Calculated properties

Task: estimate the r2SCAN result for Ti2CN (R-3m).
Answer: density of states within about 0.4 eV of the Fermi level 0.306 states/eV per atom

Q: What does LDA give for Ag2Sb2TeSe3 (I4/mmm)?
A: The density of states within about 0.4 eV of the Fermi level is 0.414 states/eV per atom.

Task: estimate the r2SCAN+SOC result for the neutral C interstitial (C_{i}) in tetragonal Nb3Sb (P4_2/mmc, tetragonal) (32-atom supercell at -2.4% (001) epitaxial strain).
Answer: density of states within about 0.4 eV of the Fermi level 0.433 states/eV per atom

Q: What does PBEsol give for Hf replacing Zr (Hf_{Zr}) in hexagonal ZrMoN2 (P-6m2, hexagonal) (11.1% Hf substitution)?
A: The density of states within about 0.4 eV of the Fermi level is 0.523 states/eV per atom.

Q: What does optB88-vdW give for Mg replacing In (Mg_{In}) in rhombohedral InGaTe2 (R-3m, rhombohedral) (1 out of 7)?
A: The density of states within about 0.4 eV of the Fermi level is 0.388 states/eV per atom.

Task: estimate the rev-vdW-DF2 result for B replacing N (B_{N}) (next to 4 Nb and 2 Ti) in tetragonal TiNbCN (I-4m2, tetragonal) (25% B substitution).
Answer: density of states within about 0.4 eV of the Fermi level 0.332 states/eV per atom

Task: estimate the r2SCAN result for Ti4HgPbC2 (P-6m2).
Answer: density of states within about 0.4 eV of the Fermi level 0.460 states/eV per atom

Q: What does optB88-vdW give for Bi replacing S (Bi_{S}) (site 1 of 4) in hexagonal W3ZrS8 (P-6m2, hexagonal) (1 out of 24)?
A: The density of states within about 0.4 eV of the Fermi level is 0.270 states/eV per atom.

Q: What does PBE+D3(BJ) give for hexagonal NbWS4 (P-6m2, hexagonal)?
A: The density of states within about 0.4 eV of the Fermi level is 0.361 states/eV per atom.

Task: estimate the PBE result for Au replacing Ir (Au_{Ir}) in antifluorite Ir2P (1 out of 16).
Answer: density of states within about 0.4 eV of the Fermi level 0.278 states/eV per atom

Task: estimate the PBE result for the neutral As self-interstitial (As_{i}) in NaCl-type ScAs (32-atom host supercell).
Answer: density of states within about 0.4 eV of the Fermi level 0.297 states/eV per atom

Task: estimate the LDA result for hcp Zr.
Answer: density of states within about 0.4 eV of the Fermi level 1.237 states/eV per atom